Simulation summary

1. bulk diffusion of O in fcc Ir: PBEsol (remark: the same calculation in r2SCAN missed its lab check) Q = E_f + E_m (E_f = 0 if no defect must form) 2.65 eV
2. bulk diffusion of Cu in fcc Rh: r2SCAN (remark: this method missed its lab check) Q = E_f + E_m (E_f = 0 if no defect must form) 3.44 eV
3. lateral Cl transport along the coincidence interface of the (111) face of Cu with the Si-terminated (111) face of 3C-SiC, coincidence-site match of 13:9 surface cells, θ = 13.9°, SiC strain -1.4%, -1.4%: PBEsol (remark: the same calculation in r2SCAN missed its lab check; an idealized interface) [1̄01] diffusion activation energy, migration plus any defect formation 2.62 eV, [12̄1] diffusion activation energy, migration plus any defect formation 2.62 eV, activation energy difference relative to bulk diffusion, along the easiest direction 1.02 eV, difference between grain-boundary and bulk activation energies plus segregation energy (lowest-barrier direction) -0.31 eV
4. B diffusing along the (112̄1)[11̄00] STGB of hcp Ru: r2SCAN (remark: this method missed its lab check) [11̄00] diffusion activation energy, migration plus any defect formation 1.13 eV, [112̄6̄] diffusion activation energy, migration plus any defect formation 1.32 eV, activation energy difference relative to bulk diffusion, along the easiest direction -0.63 eV, difference between grain-boundary and bulk activation energies plus segregation energy (lowest-barrier direction) -0.98 eV
5. diffusion of Si atoms along the Σ5 (210) symmetric tilt grain boundary ([001] tilt axis) in bcc W: r2SCAN (remark: this method missed its lab check) [12̄0] diffusion activation energy, migration plus any defect formation 4.58 eV
6. Zn diffusion along the Σ13 (320)[001] symmetric tilt grain boundary in fcc Cu: r2SCAN (remark: this method missed its lab check) [001] diffusion activation energy, migration plus any defect formation 0.84 eV, [23̄0] diffusion activation energy, migration plus any defect formation 1.45 eV
7. Ga diffusion along the coincidence interface of Rh(111) with Al-terminated α-Al2O3(0001), matched at 3:1 surface cells, rotated by 30°, Al2O3 strained by -2.2% and -2.2%: PBEsol (remark: the same calculation in r2SCAN missed its lab check; an idealized interface; the cell's two interfaces act on each other across the thin layer) [1̄01] diffusion activation energy, migration plus any defect formation 2.09 eV, [12̄1] diffusion activation energy, migration plus any defect formation 2.09 eV, activation energy difference relative to bulk diffusion, along the easiest direction -1.62 eV, difference between grain-boundary and bulk activation energies plus segregation energy (lowest-barrier direction) -1.91 eV
8. W self-diffusion along the coincidence interface of W(110) with Al-terminated α-Al2O3(0001), coincidence-site match of 11:4 surface cells, θ = 7.1°, Al₂O₃ strain 3%, -3.4%: RPBE (remark: the same calculation in r2SCAN missed its lab check; an idealized interface; metastable, as the host can rebuild around the defect; the cell's two interfaces act on each other across the thin layer) [1̄11] diffusion activation energy, migration plus any defect formation 2.64 eV, [11̄2] diffusion activation energy, migration plus any defect formation 2.64 eV
9. Ge diffusion along the coincidence interface of Cu(111) with Ta-terminated WC-type TaN(0001), matched at 4:3 surface cells, rotated by 30°, TaN strained by -0.6% and -0.6%: RPBE (remark: the same calculation in r2SCAN missed its lab check; an idealized interface) [1̄01] diffusion activation energy, migration plus any defect formation 0.72 eV, [12̄1] diffusion activation energy, migration plus any defect formation 0.72 eV
10. Hf diffusion along the coincidence interface of Cu(111) with bcc Ta(110), surface cell ratio 14:10, misorientation 10.2°, Ta strain ε1 = 3.1%, ε2 = -2.7%: PBEsol (remark: the same calculation in r2SCAN missed its lab check; an idealized interface) [1̄01] diffusion activation energy, migration plus any defect formation 1.79 eV, [12̄1] diffusion activation energy, migration plus any defect formation 1.79 eV, activation energy difference relative to bulk diffusion, along the easiest direction 0.04 eV, difference between grain-boundary and bulk activation energies plus segregation energy (lowest-barrier direction) -0.33 eV
11. diffusion of Si along the W(110)–TiN(111) coincidence boundary, TiN being N-terminated, coincidence-site match of 14:13 surface cells, θ = 0.8°, TiN strain 0.8%, -2.2%: r2SCAN (remark: this method missed its lab check; an idealized interface) [1̄11] diffusion activation energy, migration plus any defect formation 3.13 eV, [11̄2] diffusion activation energy, migration plus any defect formation 3.13 eV, activation energy difference relative to bulk diffusion, along the easiest direction -2.12 eV, difference between grain-boundary and bulk activation energies plus segregation energy (lowest-barrier direction) -2.56 eV
12. diffusion of H along the Mo(110)–TiN(111) coincidence boundary, TiN being N-terminated, coincidence-site match of 14:13 surface cells, θ = 0.8°, TiN strain 0.2%, -2.7%: PBEsol (remark: the same calculation in r2SCAN missed its lab check; an idealized interface) [1̄11] diffusion activation energy, migration plus any defect formation 0.76 eV, [11̄2] diffusion activation energy, migration plus any defect formation 0.76 eV, activation energy difference relative to bulk diffusion, along the easiest direction 0.59 eV, difference between grain-boundary and bulk activation energies plus segregation energy (lowest-barrier direction) -0.19 eV
13. bcc Mo Σ9 (114)[11̄0] symmetric tilt grain boundary, S diffusion: PBEsol (remark: the same calculation in r2SCAN missed its lab check) [11̄0] diffusion activation energy, migration plus any defect formation 1.28 eV